Computed values

crystal, space group, case, theory, calculated electronic gap between occupied and empty levels [eV]
WMoSTe3, P3m1, "Br substituting for S, under +2.4% of biaxial strain in the (0001) plane (on the ordered crystal's own axes), 1 in 4", PW91, 0.000